a-InGaZnO₄ model prepared by cooling at 3 K/ps, H atom (neighbours Ga at 1.65 Å (which has 3 O), In at 2.02 Å (5 O); nearest O at 2.58 and 2.66 Å) at an O vacancy holding one H (charge +1; as H on metal; the missing O was bonded to 2 In and 1 Ga; nearest metals Ga at 1.9 Å, In at 2.0 Å, In at 2.4 Å, Ga at 3.3 Å and Zn at 3.4 Å) by HSE06 on r2SCAN geometries (remark: such values missed their lab check, which had only other elements; a learned potential made the glass) => nuclear quadrupole coupling constant C_Q of ²H 0.067 MHz, electric field gradient asymmetry parameter 0.35